First-principles data

- MnGeON (P4/nmm, no. 129): r2SCAN+rVV10 reflectivity (450 nm) 34 %, reflectivity (550 nm) 32 %, reflectivity (633 nm) 28 %, reflectivity (650 nm) 27 %
- ZnScSi (P6_3/mmc, no. 194): r2SCAN reflectivity (450 nm) 50 %, reflectivity (550 nm) 51 %, reflectivity (633 nm) 51 %, reflectivity (650 nm) 52 %
- PtGe2 (P-1, no. 2): r2SCAN reflectivity (450 nm) 52 %, reflectivity (550 nm) 53 %, reflectivity (633 nm) 54 %, reflectivity (650 nm) 54 %
- Sn3Sc7N2 (I4/mmm, no. 139): r2SCAN reflectivity (450 nm) 40 %, reflectivity (550 nm) 43 %, reflectivity (633 nm) 46 %, reflectivity (650 nm) 46 %
- In2Zn2MgSr (P-3m1, no. 164): r2SCAN reflectivity (450 nm) 67 %, reflectivity (550 nm) 64 %, reflectivity (633 nm) 62 %, reflectivity (650 nm) 62 %
- Sr3Ge4 (Immm, no. 71): r2SCAN reflectivity (450 nm) 44 %, reflectivity (550 nm) 33 %, reflectivity (633 nm) 30 %, reflectivity (650 nm) 30 %
- PdIrZrHf (F-43m, no. 216): r2SCAN reflectivity (450 nm) 27 %, reflectivity (550 nm) 47 %, reflectivity (633 nm) 62 %, reflectivity (650 nm) 64 %
- In3Zr5 (Cmmm, no. 65): r2SCAN reflectivity (450 nm) 50 %, reflectivity (550 nm) 53 %, reflectivity (633 nm) 51 %, reflectivity (650 nm) 52 %
- Sc4Ni2Pd (R-3m): r2SCAN reflectivity (450 nm) 42 %, reflectivity (550 nm) 41 %, reflectivity (633 nm) 49 %, reflectivity (650 nm) 50 %
- Sc4Mg3Co (P4/mmm): r2SCAN reflectivity (450 nm) 51 %, reflectivity (550 nm) 50 %, reflectivity (633 nm) 53 %, reflectivity (650 nm) 54 %
- Y3Zr3NbN8 (R-3m): r2SCAN reflectivity (450 nm) 32 %, reflectivity (550 nm) 16 %, reflectivity (633 nm) 8 %, reflectivity (650 nm) 6 %
- Zr2CN (C2/c): r2SCAN reflectivity (450 nm) 21 %, reflectivity (550 nm) 19 %, reflectivity (633 nm) 39 %, reflectivity (650 nm) 45 %